| Formula | Symmetry | System | Theory | Remark | Result |
|---|---|---|---|---|---|
| monoclinic hafnia | P21/c | interstitial B, charge +2, spin 1/2, about C1 symmetry, nucleus: O with 4 Hf at 2.11 to 2.26 Å, 3.01 Å from the atom with the most spin | DFT-HSE06 | this charge is never the stable one | isotropic ¹⁷O hyperfine constant A_iso -16.1 MHz; b(¹⁷O) in A∥ = a + 2b -6.68 MHz; ¹⁷O C_Q 0.49 MHz; EFG asymmetry (V_xx − V_yy)/V_zz 0.73; spin-up minus spin-down electron count in the atom's Voronoi cell 0.054 electrons; s-orbital spin population in the atom's PAW sphere 0.002 electrons |
| ordered Hf0.5Zr0.5O2 | Pc | interstitial N, polar orthorhombic phase, Hf and Zr in alternate (001) planes, charge +2, spin 1/2, about C1 symmetry, nucleus: O with 2 Zr at 2.06 to 2.18 Å and 1 Hf at 2.09 Å, 2.49 Å from the atom with the most spin | DD-PBE0 on HSE06 geometries | - | isotropic ¹⁷O hyperfine constant A_iso -5.92 MHz; b(¹⁷O) in A∥ = a + 2b -3.31 MHz; ¹⁷O C_Q 1.91 MHz; spin-up minus spin-down electron count in the atom's Voronoi cell 0.018 electrons |
| α-quartz silicon dioxide | P3221 | defect pair of a substitutional N impurity at the O site and a substitutional Al impurity at the Si site, charge +1, spin 1/2, about C1 symmetry, nucleus: O with 1 N at 1.34 Å and 1 Si at 1.73 Å, 1.34 Å from the atom with the most spin | PBEsol on HSE06 geometries | - | isotropic ¹⁷O hyperfine constant A_iso -14.5 MHz; b(¹⁷O) in A∥ = a + 2b -48.8 MHz; ¹⁷O C_Q -12.4 MHz; spin-up minus spin-down electron count in the atom's Voronoi cell 0.282 electrons |
| IGZO | P2/m | defect pair of interstitial F and a substitutional F impurity at the O site, Ga and Zn ordered in rows, charge +2, spin 1, on the O site with 2 Ga and 2 Zn at a mean 1.99 Å, about C1 symmetry, nucleus: O with 1 Ga at 1.94 Å and 2 Zn at 2.05 Å, with the most spin | DFT-HSE06 | the defect's images may have set the spin's place | isotropic ¹⁷O hyperfine constant A_iso -26.6 MHz; b(¹⁷O) in A∥ = a + 2b -59.1 MHz; ¹⁷O C_Q -11.7 MHz; EFG asymmetry (V_xx − V_yy)/V_zz 0.26; spin-up minus spin-down electron count in the atom's Voronoi cell 0.765 electrons; s-orbital spin population in the atom's PAW sphere 0.012 electrons |
| disilicon dinitride oxide | Cmc21 | defect pair of a vacant Si site and a vacant N site, charge 0, spin 1/2, about C1 symmetry, nucleus: O with 2 Si at 1.66 Å, 3.0 Å from the atom with the most spin | PBEsol on HSE06 geometries | - | isotropic ¹⁷O hyperfine constant A_iso -7.20 MHz; b(¹⁷O) in A∥ = a + 2b -2.33 MHz; ¹⁷O C_Q -5.26 MHz; spin-up minus spin-down electron count in the atom's Voronoi cell 0.015 electrons |
| rutile (titania) | - | substitutional Cu impurity at the Ti site, charge +2, spin 5/2, about C1 symmetry, nucleus: O with 3 Ti at 1.91 to 2.00 Å, 3.51 Å from the atom with the most spin, mean of 2 alike | r2SCAN on HSE06 geometries | a lower, rearranged state exists; in a test radical the isotropic part was over 25% off the all-electron value | isotropic ¹⁷O hyperfine constant A_iso -1.70 MHz; b(¹⁷O) in A∥ = a + 2b -1.23 MHz |
| B4 zinc(II) oxide | - | substitutional Au impurity at the Zn site, charge +2, spin 1/2, about Cs symmetry, nucleus: O with 1 Au at 2.02 Å and 3 Zn at 2.02 to 2.05 Å, 2.79 Å from the atom with the most spin | DD-PBE0 on HSE06 geometries | - | isotropic ¹⁷O hyperfine constant A_iso -0.86 MHz; b(¹⁷O) in A∥ = a + 2b -3.83 MHz; ¹⁷O C_Q -6.52 MHz; spin-up minus spin-down electron count in the atom's Voronoi cell 0.012 electrons |
| monoclinic ZrO2 | P21/c | Fe on Zr's site, charge +1, spin 5/2, about C1 symmetry, nucleus: O with 1 Fe at 1.87 Å and 2 Zr at 2.11 Å, 1.87 Å from the atom with the most spin | DFT-HSE06 | - | isotropic ¹⁷O hyperfine constant A_iso -2.95 MHz; b(¹⁷O) in A∥ = a + 2b 3.63 MHz; ¹⁷O C_Q -5.47 MHz; EFG asymmetry (V_xx − V_yy)/V_zz 0.12; spin-up minus spin-down electron count in the atom's Voronoi cell -0.013 electrons; s-orbital spin population in the atom's PAW sphere 0.001 electrons |
| α-aluminum oxide | - | defect pair of interstitial H and a substitutional Mg impurity at the Al site, charge +2, spin 1, about C1 symmetry, nucleus: O with 3 Al at 1.90 to 1.99 Å, with the most spin | PBEsol on HSE06 geometries | - | isotropic ¹⁷O hyperfine constant A_iso -14.1 MHz; b(¹⁷O) in A∥ = a + 2b -43.3 MHz; ¹⁷O C_Q -7.82 MHz; spin-up minus spin-down electron count in the atom's Voronoi cell 0.605 electrons |
| rutile stannic oxide | - | O self-interstitial, charge +1, spin 1/2, about C1 symmetry, nucleus: O with 3 Sn at 2.05 to 2.11 Å, 2.63 Å from the atom with the most spin | r2SCAN on HSE06 geometries | in a test radical the isotropic part was over 25% off the all-electron value | isotropic ¹⁷O hyperfine constant A_iso -5.94 MHz; b(¹⁷O) in A∥ = a + 2b -3.40 MHz |
| α-quartz GeO2 | P3121 | B on Ge's site, charge +1, spin 1, about C1 symmetry, nucleus: O with 1 B at 1.44 Å and 1 Ge at 1.81 Å, 2.41 Å from the atom with the most spin | DFT-HSE06 | a lower, rearranged state exists | isotropic ¹⁷O hyperfine constant A_iso -16.9 MHz; b(¹⁷O) in A∥ = a + 2b -27.3 MHz; spin-up minus spin-down electron count in the atom's Voronoi cell 0.448 electrons; s-orbital spin population in the atom's PAW sphere 0.008 electrons; p-orbital spin population in the atom's PAW sphere 0.386 electrons |